Calculated properties

compound & symmetry & theory & remark & result \\
\hline
InGa2AlO6 & P-1 & DD-RSH-CAM with spin-orbit coupling & - & calculated band gap E$_{g}$ 5.8 eV \\
TmAuAl$_{2}$ & No. 63 & r²SCAN & 4f moments left out & magnetic moment per atom 0.0 Bohr magnetons per atom \\
In$_{2}$SiS$_{4}$ & No. 12 & r²SCAN & - & crystal density 4.27 g/cm3; energy above the lowest-energy combination of other phases 272 meV/atom; cohesion energy 3.50 eV atom⁻¹ \\
InGaN$_{2}$ & No. 122 & r²SCAN+rVV10 & - & E$_{f}$ -0.4 eV atom⁻¹ \\
FeCo$_{2}$ & No. 123 & r²SCAN & - & E$_{f}$ -0.1 eV atom⁻¹ \\
Ra3Sn2S7 & P21/c & r²SCAN+rVV10 & - & crystal density 5.18 g/cm3; energy above the lowest-energy combination of other phases 3 meV/atom; cohesion energy 4.30 eV atom⁻¹ \\
Li3ScO3 & P-31m & r²SCAN & - & magnetic moment per atom 0.0 Bohr magnetons per atom \\
Sr$_{24}$Hf$_{5}$SbO$_{36}$ & No. 147 & r²SCAN0 & - & calculated band gap E$_{g}$ 2.0 eV \\